When a (11-1)-oriented surface of Ni2SmB2 in C2/c, No. 15 is calculated with RPBE, the barrier to splitting adsorbed N2 in RPBE is 1.52 eV, the barrier to splitting gaseous N2 in RPBE is 0.85 eV, the energy of N2's fragments side by side in RPBE is -0.84 eV, the transition-state energy for splitting N2 in RPBE is 0.85 eV and the adsorption energy of whole N2 in RPBE is -0.67 eV.

When a (001)-oriented surface of Ni2SmCa2 in C2/m, No. 12 is calculated with RPBE (remark: on (001), nearest to Ni), the barrier to splitting adsorbed N2 in RPBE is 0.35 eV and the energy of N2's fragments side by side in RPBE is -1.52 eV.

We ran RPBE on a (001)-oriented surface of TiGdAs in I4/mmm, No. 139 and found that its barrier to splitting adsorbed N2 in RPBE is 2.61 eV, its barrier to splitting gaseous N2 in RPBE is 2.14 eV, its energy of N2's fragments side by side in RPBE is 1.60 eV, its transition-state energy for splitting N2 in RPBE is 2.14 eV and its adsorption energy of whole N2 in RPBE is -0.46 eV.

When a (010)-oriented surface of GaRh2La2 in Cmce, No. 64 is calculated with RPBE, the barrier to splitting adsorbed N2 in RPBE is 1.25 eV, the barrier to splitting gaseous N2 in RPBE is 0.78 eV, the energy of N2's fragments side by side in RPBE is -1.06 eV, the transition-state energy for splitting N2 in RPBE is 0.78 eV and the adsorption energy of whole N2 in RPBE is -0.47 eV.

When a (001)-oriented surface of Co2MgEr2 in Cmmm, No. 65 is calculated with RPBE (remark: on the Er side of (001), nearest to Er), the barrier to splitting adsorbed N2 in RPBE is 1.42 eV and the energy of N2's fragments side by side in RPBE is -3.09 eV.

When a (010)-oriented surface of Al2NiTb in Cmcm, No. 63 is calculated with RPBE (remark: on (010), nearest to Al), the barrier to splitting adsorbed N2 in RPBE is 0.50 eV and the energy of N2's fragments side by side in RPBE is -1.80 eV.

When a (10-11)-oriented surface of PtDyP in P-6m2, No. 187 is calculated with RPBE, the barrier to splitting adsorbed N2 in RPBE is 2.46 eV, the barrier to splitting gaseous N2 in RPBE is 2.30 eV, the transition-state energy for splitting N2 in RPBE is 2.30 eV and the adsorption energy of whole N2 in RPBE is -0.16 eV.

We ran RPBE on a (110)-oriented surface of Tc2ZrSb in Fm-3m, No. 225 (remark: on (110), nearest to Tc) and found that its barrier to splitting adsorbed N2 in RPBE is 1.35 eV.